Calculated properties

Within rVV10, CO2 (Pa-3) (at 2 GPa) is found to have an average electron effective mass of 0.73 m0.
Within DFT (PBEsol), CaRb₂SnTe₄ (I4̄2m) is found to have an average electron effective mass of 0.38 m0.
AsCl₂F (Cm) was studied in HSE06+D3(BJ) (remark: doubtful: it relaxed to a cell whose proportions differ from the given one's by over 8%), where its average electron effective mass equals 1.05 m0.
Within r2SCAN+D3(BJ), C₄H₉NO₄Se (Pc) (remark: doubtful) is found to have an average electron effective mass of 2.72 m0.
C2H4N2S2 (P21/c) was studied in HSE06+D3, where its average electron effective mass equals 1.21 m0.
Within rSCAN, BaO₆SrZr₂ (Imm2) (uniaxial strain ∥ [100]: -1%) is found to have an average electron effective mass of 0.71 m0.
C14H4S12 (P21) was studied in r2SCAN+D3(BJ) (remark: doubtful), where its average electron effective mass equals 3.91 m0.
Within DFT (r2SCAN), LuOPZn (R3̄m) is found to have an average electron effective mass of 0.35 m0.
Sr3As2O8 (R-3m) was studied in DFT (r2SCAN), where its average electron effective mass equals 0.42 m0.
Within DFT (PBEsol), CaLu₄O₈Sr (Amm2) is found to have an average electron effective mass of 0.66 m0.
ε-In₂S₃ was studied in BEEF-vdW, where its average electron effective mass equals 0.08 m0.
CaGeSe2O8 (R-3m) was studied in EV93, where its average electron effective mass equals 0.51 m0.
Ba₃O₈Pb₅ (I4mm) was studied in DFT (r2SCAN), where its average electron effective mass equals 0.92 m0.
Within HSE06+D3, Ga₂S₃Te₂ (C2/m) (remark: doubtful) is found to have an average electron effective mass of 0.43 m0.
Zn3Be2S4Se (I-4m2) was studied in DFT (PBEsol), where its average electron effective mass equals 0.32 m0.
Within rev-vdW-DF2, O₄STe (C2/c) (pressure: 4 GPa) (remark: doubtful) is found to have an average electron effective mass of 1.09 m0.